Computed values

Task: estimate the HSE06 (relaxed in HSE06) result for N on O's site in amorphous InGaZnO4 (at an O site originally bonded to Ga at 1.84 Å, Zn at 1.96 Å, In at 2.19 Å) (remark: a learned potential made the glass; not checked against measurements, and a related check on crystals missed; the RPA puts such levels lower in energy; one site in one model; includes a lasting rearrangement of the glass).
Answer: E_CBM - E(−1/+1) 0.85 eV